DFT results

When monoclinic C4Te6 (space group P21/c) is calculated with rVV10, the lowest optical phonon at the zone centre (negative if imaginary) is 27.05 cm⁻¹.
When In5Ga2As2Sb5 (space group R3m) is calculated with DFT-r2SCAN, the density of states within about 0.4 eV of the Fermi level is 0.053 states/eV per atom.